Q: What does Hartree-Fock give for CaPbGa$_{2}$O$_{5}$ (Cm) (remark: doubtful: it includes the strain energy of another functional's geometry)?
A: The energy of mixing ΔE$_{mix}$ (reference states: Ca$_{2}$Ga$_{2}$O$_{5}$ and Pb$_{2}$Ga$_{2}$O$_{5}$, both in space group Ima2) is 23.39 meV per atom.